Simulation summary

We ran PET-OMat-S (machine-learned potential) on W6GeSi2 in P-62m and found that its elastic stiffness constant C44 is 97.08 GPa, its ν_H is 0.393, its polycrystalline longitudinal sound velocity is 4.636 km s⁻¹, its aggregate shear-wave velocity V_S is 1.947 km s⁻¹ and its Θ_D (elastic) is 265.0 K.